Computed values

encounter complex of Ni(CO)3 and N2H4 en route to the oxidative-addition product Ni(NH2)2(CO)3 in the gas phase, S = 0 | ωB97X-D3(BJ) | entropy with respect to the infinitely separated reactants (298 K, 1 bar): -144.5 J/(mol K) | Hirshfeld group charge Q of the atoms originating from the first reactant: -0.21 e
product complex of the gas-phase protolysis Ni(EtCp)2 + HCl → Ni(EtCp)Cl + EtCpH, triplet; EtCpH: 1-ethylcyclopentadiene | ωB97X-D3(BJ) | entropy with respect to the infinitely separated reactants (298 K, 1 bar): -129.7 J/(mol K) | Hirshfeld group charge Q of the atoms originating from the first reactant: 0.30 e | summed atomic spin populations Σρ_spin of the reactant 1 fragment: 1.90
Ga(CH3O)(CH3)2···CH3OH precursor complex on the gas-phase protolysis pathway to Ga(CH3O)2(CH3) + CH4, S = 0 | ωB97X-D3(BJ) | entropy with respect to the infinitely separated reactants (298 K, 1 bar): -157.4 J/(mol K) | Hirshfeld group charge Q of the atoms originating from the first reactant: -0.16 e
an intermediate of the gas-phase ligand exchange HfCl4 + BBr3 → HfBrCl3 + BBr2Cl, singlet, with both the old and the new bonds | ωB97X-D3(BJ) | entropy with respect to the infinitely separated reactants (298 K, 1 bar): -170.7 J/(mol K) | Hf–Br bond length (additional bond between the reactants): 2.79 Å | bond order (Mayer) of the additional Hf···Br bonding interaction between the reactants: 0.46 | Hirshfeld group charge Q of the atoms originating from the first reactant: -0.04 e